Simulation summary

Task: estimate the harmonic transition-state theory on rev-vdW-DF2 result for the surface reaction CCHCHCCHC* → CHCHCCHC* + C* on tetragonal MoSi₂(110) with a mixed molybdenum/silicon termination (remark: this method missed its lab check on barriers; the barrier may be too low, as DFT didn't follow the whole path).
Answer: log10 of the forward rate constant in s⁻¹ (200 °C) -2.8, log10 of the forward rate constant in s⁻¹ (300 °C) 0.0, log10 of the forward rate constant in s⁻¹ (400 °C) 1.9 and log10 of the backward rate constant in s⁻¹ (300 °C, per site at unit coverages) 3.4

Task: estimate the optB88-vdW on rev-vdW-DF2 geometries result for an ordered monolayer of the carboxylic acid C7H6O2 (R-COOH → RCOO* + H*, R = phenyl, H* on a surface anion) on bare (101̄0)-oriented GaN surface (3.04 molecules per square nanometre, with 1 in the computational cell) (remark: this kind of calculation missed its lab check; such changes were mostly too negative).
Answer: change in work function on coating (the step in the vacuum level, with no band bending) -1.42 eV

Q: What does HISS give for a complex of a Si vacancy defect and the H interstitial in β-silicon nitride (net spin moment: 1 μB for charge 0, 0 μB for charge -1) (remark: this method missed its lab check)?
A: The transition level above valence band (0/-1) is 1.64 eV and the transition level below conduction band (0/-1) is 4.99 eV.

Q: What does r2SCAN + T-matrix give for Na at a substitutional site in germanium-I (-3 charge state, Na relaxes to an interstitial-like position next to the vacated site) (remark: not checked against measurements; rough, as an atom is too loosely held to be harmonic)?
A: The lowest resonant phonon-scattering frequency (sharp or broad, from the scattering phase shifts) is 1.7 THz.